Computed values

## rhombohedral BiN in R3m, No. 160
DFT-r2SCAN results
net spin moment: 0.00 μ_B/atom